First-principles data

α-TeO2 (space group P41212) | r2SCAN+rVV10 | frequency of the lowest Γ-point optical mode: 59 cm-1 | highest zone-centre vibrational frequency including the LO shift: 800 cm-1
Rb2GeBr2Cl2 (space group No. 139) | r2SCAN+rVV10 | frequency of the lowest Γ-point optical mode: -17 cm-1 | highest zone-centre vibrational frequency including the LO shift: 220 cm-1
Na4HgSb2 (space group No. 166) | r2SCAN+rVV10 | frequency of the lowest Γ-point optical mode: 9 cm-1 | highest zone-centre vibrational frequency including the LO shift: 207 cm-1
Mg(SeCN)2 (space group No. 12) | r2SCAN+rVV10 | frequency of the lowest Γ-point optical mode: 74 cm-1 | highest zone-centre vibrational frequency including the LO shift: 2220 cm-1
KTlTe3 (space group No. 44) | r2SCAN+rVV10 | frequency of the lowest Γ-point optical mode: 23 cm-1 | highest zone-centre vibrational frequency including the LO shift: 154 cm-1
Ba3Pb6As4S15 (space group No. 160) | r2SCAN+rVV10 | frequency of the lowest Γ-point optical mode: 25 cm-1 | highest zone-centre vibrational frequency including the LO shift: 364 cm-1
LiZnP (space group P63mc) | r2SCAN+rVV10 | frequency of the lowest Γ-point optical mode: 117 cm-1 | highest zone-centre vibrational frequency including the LO shift: 408 cm-1 | average polar-mode frequency ⟨ω⟩: 247 cm-1
K2MgSnI6 (space group P312) | r2SCAN+rVV10 | frequency of the lowest Γ-point optical mode: 33 cm-1 | highest zone-centre vibrational frequency including the LO shift: 208 cm-1
TlC2O2 (space group No. 69) | r2SCAN+rVV10 | frequency of the lowest Γ-point optical mode: -75 cm-1 | highest zone-centre vibrational frequency including the LO shift: 1799 cm-1
NaAuTe (space group No. 62) | r2SCAN+rVV10 | frequency of the lowest Γ-point optical mode: 24 cm-1 | highest zone-centre vibrational frequency including the LO shift: 196 cm-1
Sn2SeI2 (space group No. 166) | r2SCAN+rVV10 | frequency of the lowest Γ-point optical mode: 40 cm-1 | highest zone-centre vibrational frequency including the LO shift: 158 cm-1 | average polar-mode frequency ⟨ω⟩: 40 cm-1
KNa2PO4 (space group No. 31) | r2SCAN+rVV10 | frequency of the lowest Γ-point optical mode: 65 cm-1 | highest zone-centre vibrational frequency including the LO shift: 1092 cm-1
Ta2MoH2 (space group No. 12) | DFT-PBEsol | frequency of the lowest Γ-point optical mode: 121 cm-1 | highest zone-centre vibrational wavenumber excluding the longitudinal-optical (LO) shift: 1542 cm-1 | frequency of H vibrating in phase with its periodic images: 1300 cm-1
Bi2O3 (space group No. 164) | r2SCAN+rVV10 | frequency of the lowest Γ-point optical mode: -12 cm-1 | highest zone-centre vibrational frequency including the LO shift: 517 cm-1
Re2Sb4O13 (space group No. 14) | r2SCAN+rVV10 | frequency of the lowest Γ-point optical mode: 23 cm-1 | highest zone-centre vibrational frequency including the LO shift: 993 cm-1 | minimum principal static dielectric constant ε_s,min: 11.34
Hg2Sb3Cl (space group No. 15) | r2SCAN+rVV10 | frequency of the lowest Γ-point optical mode: 22 cm-1 | highest zone-centre vibrational frequency including the LO shift: 187 cm-1 | average polar-mode frequency ⟨ω⟩: 62 cm-1
BiThO2(IO4) (space group No. 7) | r2SCAN+D4 | frequency of the lowest Γ-point optical mode: 57 cm-1 | highest zone-centre vibrational frequency including the LO shift: 758 cm-1 | minimum principal static dielectric constant ε_s,min: 31.95
TlIClF (space group P21/m) | r2SCAN+rVV10 | frequency of the lowest Γ-point optical mode: 20 cm-1 | highest zone-centre vibrational frequency including the LO shift: 405 cm-1
β-Mg2P2O7 (space group No. 12) | r2SCAN+rVV10 | frequency of the lowest Γ-point optical mode: 65 cm-1 | highest zone-centre vibrational frequency including the LO shift: 1249 cm-1
LiPH2S2 (space group No. 12) | r2SCAN+D4 | frequency of the lowest Γ-point optical mode: 70 cm-1 | highest zone-centre vibrational frequency including the LO shift: 2404 cm-1
Li2Si7O15 (space group No. 39) | r2SCAN+rVV10 | frequency of the lowest Γ-point optical mode: 42 cm-1 | highest zone-centre vibrational frequency including the LO shift: 1247 cm-1
P2SeS2 (space group No. 5) | r2SCAN+rVV10 | frequency of the lowest Γ-point optical mode: 48 cm-1 | highest zone-centre vibrational frequency including the LO shift: 487 cm-1
RaPbHf2S6 (space group R3) | r2SCAN+rVV10 | frequency of the lowest Γ-point optical mode: 48 cm-1 | highest zone-centre vibrational frequency including the LO shift: 439 cm-1 | average polar-mode frequency ⟨ω⟩: 85 cm-1
CuSCN (space group No. 186) | r2SCAN+rVV10 | frequency of the lowest Γ-point optical mode: 23 cm-1 | highest zone-centre vibrational frequency including the LO shift: 2206 cm-1